According to r2SCAN, monoclinic Ca₂Fe₂SbO₈ [C2] has a calculated E_gap of 1.05 eV.
At the r2SCAN+rVV10 level, rhombohedral TlCuFe₂O₄ [R3̄] shows a calculated E_gap of 0.90 eV.